Calculated properties

## hexagonal La$_{2}$O$_{3}$, O–Zr defect pair (O$_{i}$–Zr$_{La}$), charge 0, spin 1/2, about Cs symmetry, nucleus: La with 8 O at 2.38 to 2.98 Å, 2.98 Å from the atom with the most spin, mean of 2 alike
HSE results
remark: this charge is never the stable one; the isotropic part lacks core polarization
principal ¹³⁹La hyperfine coupling of smallest magnitude: -16.6 MHz
middle eigenvalue of the ¹³⁹La hyperfine interaction tensor (ordered by absolute value): -17.4 MHz
largest-magnitude principal value of the ¹³⁹La hyperfine tensor: -20.9 MHz